First-principles data

PBEsol gives neutral v_Pt (site 1 of 3) in tetragonal La2ScPt4Al3 (No. 115) (30-atom cell) a density of states N(E) averaged over approximately EF ± 0.4 eV of 0.722 states/eV per atom.
optB86b-vdW predicts that orthorhombic Mg2TaN3 (100) (No. 36) (10.1 Å film) has an ionization potential (IP) of 4.9 eV.